Simulation summary

[r2SCAN+rVV10] C12H12CoN10O2S2 (space group P21/c): mean Bader charge on cobalt atoms = 1.44 e, mean Bader charge on carbon atoms = 0.71 e, mean Bader charge on oxygen atoms = -1.24 e, mean Bader charge on nitrogen atoms = -1.14 e, mean Bader charge on hydrogen atoms = 0.30 e, mean Bader charge on sulfur atoms = 0.16 e
[r2SCAN] half-Heusler HoAuPb: perceptual lightness L* = 80, redness (a*) = -1, CIE b* = 3, C* = 4
[r2SCAN] Sr2Pd4ZnGa3 (space group P-4m2): hyperbolic window width = 0.00 eV, average interband ε₂ between 800 and 2500 nm = 38
[r2SCAN] Mg12ZnIn3 (space group P4/mmm): shortest Mg–Mg distance = 3.03 Å, shortest Mg–Zn bond length = 3.03 Å, shortest Mg–In bond length = 3.14 Å
[r2SCAN shifted to the HSE06 gap] Ca2Te2O7 (space group Cm): zero-frequency electronic refractive index = 1.91, electronic dielectric constant = 3.66, refractive index at 589 nm = 1.96, optical anisotropy Δn in the long-wavelength limit = 0.133, Δn(589 nm) = 0.154, reciprocal dispersive power = 28
[r2SCAN] Pd3Pt2Cu6 (space group R-3m): atomic volume = 13.3 Å3/atom
[r2SCAN+rVV10] Ba3Sr2Bi3 (space group P63/mcm): shear modulus G = 19.0 GPa, elastic modulus (E) = 46.6 GPa, Poisson's ratio σ = 0.22, crystallographic density D_x = 6.09 g/cc, hydrostatic bulk modulus = 27.4 GPa, universal elastic anisotropy index = 0.32
[r2SCAN+rVV10] Ba2InGeTe5 (space group Cmc21): g(E_F) = 0.36 per eV per atom
[HSE06] EuV(PO4)2 (space group C2/m): theoretical direct band gap = 0.10 eV
[r2SCAN+rVV10 shifted to the HSE06 gap] RbPrS2 (space group R-3m): zero-frequency electronic refractive index = 2.15, electronic dielectric constant = 4.64, refractive index at 589 nm = 2.26, optical anisotropy Δn in the long-wavelength limit = 0.106, Δn(589 nm) = 0.133, reciprocal dispersive power = 14
[r2SCAN+U] Rb2Pu3TiO12 (space group R-3): Ti quadrupolar coupling constant C_Q (absolute value) = 4.61 MHz, maximum titanium nuclear quadrupole resonance (NQR) frequency = 0.988 MHz
[r2SCAN+rVV10] CsRbTl2Br4 (space group P2/m): energy offset between the first and second valence bands = 0.28 eV
[r2SCAN] BaAuGa2Si (space group Imm2): number of 4p electrons per gallium atom in filled states = 2.4, occupied Ga 4p band center relative to the Fermi level = -3.41 eV, number of 3p electrons per silicon atom in filled states = 3.2, occupied Si 3p band center relative to the Fermi level = -3.16 eV
[r2SCAN] Mg6InGa5 (space group Immm): number of 4p electrons per gallium atom in filled states = 2.8, occupied Ga 4p band center relative to the Fermi level = -3.04 eV
[r2SCAN+rVV10] Ag2BeSnSe4 (space group I-4): average electron effective mass = 0.14 m₀
[r2SCAN + SOC] CsKS (space group Pnma): valence-band spin splitting Δ_v = 0.00 meV, k-linear spin-splitting coefficient of the valence band = 0.00 eV Å, energy separation of the spin-split conduction bands = 0.00 meV, conduction-band spin-splitting coefficient α = 0.00 eV Å
[r2SCAN+rVV10] ordered ZnI1.5Br0.5 (space group Pmm2): E_hull = 11 meV/atom, cohesive energy (E_coh) = 2.28 eV per atom, crystallographic density D_x = 4.85 g/cc, formation energy with SOC = -0.734 eV per atom
[r2SCAN+rVV10] C14H20O5 (space group P21): E_hull = 173 meV/atom, cohesive energy (E_coh) = 4.65 eV per atom, crystallographic density D_x = 1.44 g/cc
[r2SCAN] Ba2Pt4CuZn3 (space group P-4m2): g(E_F) = 0.25 per eV per atom
[HSE06] Ba2MgAs2 (space group P21/c): theoretical E_g = 2.02 eV
[r2SCAN shifted to the HSE06 gap] GdPtF7 (space group P21/c): threshold energy for direct absorption of 1 per micrometer = 4.87 eV, theoretical absorption onset energy minus bandgap = 0.19 eV, threshold energy for direct absorption of 10 per micrometer = 6.58 eV, direct absorption coefficient at 589 nm = 0.00 per μm, ideal solar conversion efficiency of a 0.5 micron thick PV cell without phonon-assisted absorption = 0.0 %
[r2SCAN+rVV10] Mn(SCN)2 (space group C2/m): EFG V_zz (Mn) = -10.4 ×10²¹ V/m², η_Q(Mn) = 0.01, Mn quadrupolar coupling constant C_Q (absolute value) = 82.9 MHz, maximum manganese nuclear quadrupole resonance (NQR) frequency = 24.9 MHz, EFG V_zz (C) = -3.22 ×10²¹ V/m², η_Q(C) = 0.00
[r2SCAN] MgAu3Al2 (space group P4/mmm): g(E_F) = 0.27 per eV per atom
[r2SCAN] YSF (space group P63/mmc): number of 4d electrons per yttrium atom in filled states = 1.4, barycentre of the filled part of the Y 4d band referenced to the valence band edge E_v = -3.38 eV, number of 3p electrons per sulfur atom in filled states = 4.8, barycentre of the filled part of the S 3p band referenced to the valence band edge E_v = -1.52 eV, number of 2p electrons per fluorine atom in filled states = 5.6, barycentre of the filled part of the F 2p band referenced to the valence band edge E_v = -4.46 eV